First-principles data

[r2SCAN, of the electrons alone, at long wavelengths] Cs3F6La (space group No. 148): refr. index = 1.457, optical birefringence = 0.002
[r2SCAN, of the electrons alone, at long wavelengths] KNbO6W (space group No. 9): refr. index = 2.066, optical birefringence = 0.129